Simulation summary

α-cristobalite SiO2(101) with 4.9 single silanols per nm², band of the Si-O stretch of OH bonded to Si (mixed with the motion of the slab's own bonds; the higher in wavenumber of 2 such; 2 modes per cell) at the reacting site after the step O-SiMe3* + SiCl4 → O-SiCl3* + SiMe3Cl (earlier: SiMe3(NMe2) binds at O-H and loses NMe2 as HNMe2), 1.6 nm² cell by HSE06-D3(BJ) (remark: the product may have lower forms) => mean length of the stretching bonds 1.614 Å